We ran HSE06+rVV10 on r2SCAN+rVV10 geometries on one Hf atom on a free-standing 1H-MoSe2 sheet missing one complete MoSe_6 trigonal prism (remark: not checked against measurements; the empty opening is metastable; leaving the opening costs more) and found that its out-of-plane migration barrier through the layer, starting at the deepest site is 0.60 eV.